Calculated properties

Within PBEsol, a Si-on-Sb substitution in zinc-blende GaSb [F4̄3m, cubic] (net charge -1 e) is found to have a distance from Si to Ga (the 4 nearest Ga) of 2.43 Å.